Computed values

HSE06 ΔSCF on r2SCAN+rVV10 geometries predicts that a B atom (in BCl2; bonded to 2 Cl, and to 2 O of the surface) of reacted BCl3 (split into BCl2 (on O) and Cl (on Al)) on hydroxylated α-Al2O3(0001) surface with 5.1 terminal and 5.1 bridging OH groups per nm² (surface coverage 0.73 nm⁻²) (remark: its lab check passed, but had no case like this; other products may be lower) has a core-level B 1s binding energy (from the vacuum level of the adsorbate-free surface, calibrated to one measured line) of 198.75 eV. r2SCAN ΔSCF on r2SCAN+rVV10 geometries gives a B atom (bonded to 3 Cl, and to Ge of the surface) of intact adsorbed BCl3 on adsorbate-free Ge(100) with buckled Ge-Ge dimers in a p(2×2) arrangement (surface coverage 0.78 nm⁻²) (remark: its lab check passed, but had no case like this; partly dissociated, with a bond stretched by over 18%; at best metastable, as a reacted form is lower; less sure, as electrons probably drifted into a level that the hole pulls down) a core-level B 1s binding energy (from the vacuum level of the adsorbate-free surface, calibrated to one measured line) of 196.16 eV.